First-principles data

DFT (PBEsol) gives Mg<sub>3</sub>InGe<sub>8</sub> (R-3m) an E<sub>f</sub> of 0.00 eV per atom. hybrid DFT (HSE06) gives MgPt<sub>2</sub>Si<sub>2</sub> (C2/m) an E<sub>f</sub> of -0.80 eV per atom. AM05 gives Ti3Ru (Immm) (remark: doubtful: it includes the strain energy of another functional's geometry) an E<sub>f</sub> of -0.38 eV per atom. DFT (PBEsol) gives Sc<sub>2</sub>HfZnN (P4/mmm) an E<sub>f</sub> of -0.99 eV per atom. DFT (r2SCAN) gives Ba<sub>2</sub>Pt<sub>3</sub> (P-3m1) an E<sub>f</sub> of -0.65 eV per atom. PET-OMat-S (machine-learned potential) gives HfTiIn (P4/nmm) an E<sub>f</sub> of 0.02 eV per atom. MS2 gives SrMgNI (P-3m1) (remark: doubtful: it includes the strain energy of another functional's geometry) an E<sub>f</sub> of -0.87 eV per atom. rVV10 gives PoTe<sub>3</sub>Cl<sub>4</sub> (Cm) an E<sub>f</sub> of -0.50 eV per atom. rVV10 predicts that TaMo<sub>3</sub>Se<sub>7</sub>Te (P3m1) has an E<sub>f</sub> of -0.56 eV per atom. AM05 gives ScV<sub>3</sub>Ru<sub>4</sub> (P4/mmm) (remark: doubtful: it includes the strain energy of another functional's geometry) an E<sub>f</sub> of -0.28 eV per atom. DFT (PBEsol) gives SrCO<sub>3</sub> (Imm2) an E<sub>f</sub> of -2.33 eV per atom. Experimentally, SrCO3 (Pnma) has a formation enthalpy of -1220.1 kJ/mol (298 K). DFT (LDA) gives InScO<sub>3</sub> (R3c) (remark: doubtful: it includes the strain energy of another functional's geometry) an E<sub>f</sub> of -2.90 eV per atom. RPA@r²SCAN gives KLiNb<sub>2</sub>O<sub>6</sub> (R3m) an E<sub>f</sub> of -2.65 eV per atom. DFT (LDA) gives CoAgSn2 (P-3m1) an E<sub>f</sub> of -0.08 eV per atom. DFT (PBEsol) predicts that W<sub>3</sub>NbC<sub>2</sub>N<sub>2</sub> (Pmm2) has an E<sub>f</sub> of -0.46 eV per atom. r²SCAN+SOC predicts that V<sub>3</sub>TiRh<sub>2</sub> (P4mm) has an E<sub>f</sub> of -0.38 eV per atom.